{"compound": "Ba2Si5N8", "space_group": "Pmn2_1", "method": "GW (G₀W₀@r²SCAN)", "calculated band-gap energy [eV]": 4.69, "expt.": "optical gap 4.0 eV (reflection spectrum)"}
{"compound": "Mn2Sc2C3", "space_group": "C2/m", "method": "r²SCAN", "calculated band-gap energy [eV]": 0.00}
{"compound": "C26H24N2O6", "space_group": "P-1", "method": "HSE", "calculated band-gap energy [eV]": 2.70}
{"compound": "SnCuNi6", "space_group": "P-6m2", "method": "r²SCAN", "calculated band-gap energy [eV]": 0.00}
{"compound": "Mn2AsP", "space_group": "Pmmn", "method": "HSE", "calculated band-gap energy [eV]": 0.00}
{"compound": "SnPbPoSe", "space_group": "R3m", "method": "r²SCAN+rVV10", "calculated band-gap energy [eV]": 0.18}
{"compound": "InPtTeO6", "space_group": "P4_2nm", "method": "HSE", "calculated band-gap energy [eV]": 0.00}
{"compound": "Mg2TiO5B", "space_group": "Pbam", "method": "HSE", "calculated band-gap energy [eV]": 2.78}
{"compound": "NbSmNaKO5", "space_group": "P4/nmm", "method": "HSE", "remark": "4f levels left out", "calculated band-gap energy [eV]": 4.96}
{"compound": "PtRuNi2", "space_group": "P4/mmm", "method": "HSE", "calculated band-gap energy [eV]": 0.00}
{"compound": "Bi14O24Se", "space_group": "P1", "method": "HSE", "calculated band-gap energy [eV]": 3.84}
{"compound": "Sr4GeTeI2", "space_group": "P2/m", "method": "r²SCAN+rVV10", "calculated band-gap energy [eV]": 0.27}
{"compound": "Rh3SrSi7", "space_group": "R-3c", "method": "r²SCAN", "calculated band-gap energy [eV]": 0.00}
{"compound": "TaNi2Pt8", "space_group": "C2/m", "method": "r²SCAN", "calculated band-gap energy [eV]": 0.00}
{"compound": "GaCu2SrSe4", "space_group": "I-42m", "method": "r²SCAN", "calculated band-gap energy [eV]": 0.00}
{"compound": "ReRbO2F4", "space_group": "P-42_1m", "method": "HSE", "calculated band-gap energy [eV]": 5.09}